compound & system & method & remark & reaction energy ΔE for taking up the ligand [eV] \\
\hline
fluorinated monoclinic HfO2(-111), with 18.3 F per nm² & reaction Hf(Me2amd)2* + F* + H(Me2amd)(g) → Hf(Me2amd)3* + HF(g) (Me2amd = N,N'-dimethylacetamidinate) at a top Hf atom (originally bonded to already come out onto the surface, 6.3 Å from its site, and has 6 F), in a rebuilt form of the surface, 1.31 nm² cell & RPBE//r²SCAN+rVV10 & not checked against measurements; includes a rearrangement of the surface; the surface has many rebuilt forms, and lower ones may exist; the surface is metastable, as it has a lower form & 2.11 \\